DFT results

Crystal & Space group & Functional & Average bond length from Sb to its 12 closest atoms [Å] \\
\hline
Sn$_2$Rh$_3$La$_3$Sb & Amm2 & DFT-PBEsol & 3.151 \\